DFT results

crystal  symmetry  system  theory  combined contribution of all carbon atoms to the net spin magnetisation [electrons]  combined contribution of all chlorine atoms to the net spin magnetisation [electrons]  combined contribution of all phosphorus atoms to the net spin magnetisation [electrons]  combined contribution of all silicon atoms to the net spin magnetisation [electrons]
4H-SiC  P63mc  phosphorus at the silicon position paired with chlorine at the carbon position, 4H phase, S = 1/2 center at the C h site and Si k site, net charge -1 e, local symmetry close to C1  HSE06  0.29  0.02  0.00  0.68